{"compound": "monoclinic hafnium(IV) oxide", "system": "defect pair of a C substitutional on O and an Y substitutional on Hf (C_{O}–Y_{Hf}), C1-symmetric defect at the 3-fold O site, q = +2", "method": "HSE06 at r2SCAN's lattice", "d_min(C–O) at the defect [Å]": 1.363}
{"compound": "Ru(0001), with a quarter layer of O in hcp hollows (2×2)", "system": "C atom (bonded to O and 3 C; one of 4 alike) of intact adsorbed Hf(OtBu)4, coverage 0.57 per nm²", "method": "r2SCAN+rVV10", "remark": "a bond of the surface opens", "d(C–O) [Å]": 1.42, "C–C bond length [Å]": 1.53, "perpendicular height above the outermost heavy atom of the adsorbate-free substrate [Å]": 3.1}